H-terminated Si(100)-(2×1) (one H per dimer atom), etch step (*Si)SiI3 + I2(g) → *SiI + SiI4(g) (I2 breaking the last Si-Si back bond; once the site has reacted with 2 HI), 1.18 nm² supercell by r²SCAN+rVV10 (remark: its k-points omit Γ, so the gap may be too wide; may include the relief of strain in an etched pit) => highest occupied level of the slab (after the step, with any gaseous product gone, relative to vacuum) -5.40 eV, lowest unoccupied level of the slab (after the step, with any gaseous product gone, relative to vacuum) -3.57 eV
α-cristobalite SiO2(101) with 4.9 Cl per nm², etch step (*O)2SiCl2 + HCl(g) + H2O(g) → (*O)SiCl3 + *OH + H2O(g) (HCl breaking the Si-O back bond, with H2O as the proton's relay; once the site has reacted with 1 HCl), 1.63 nm² cell by r²SCAN+rVV10 => highest occupied level of the slab (after the step, with any gaseous product gone, relative to vacuum) -7.98 eV, lowest unoccupied level of the slab (after the step, with any gaseous product gone, relative to vacuum) -1.76 eV, change in the cell's outward dipole (after the step, with any gaseous product gone, from the surface before the step) 0.17 e Å
Ge(100)-(2×1), with one H on each dimer atom, etch step (*Ge)2GeI2 + HI(g) → (*Ge)GeI3 + *GeH (HI breaking the Ge-Ge back bond; once the site has reacted with 1 HI), 1.28 nm² cell by r²SCAN+rVV10 (remark: its k-points omit Γ, so the gap may be too wide) => highest occupied level of the slab (before the step, relative to vacuum) -5.18 eV, lowest unoccupied level of the slab (before the step, relative to vacuum) -3.69 eV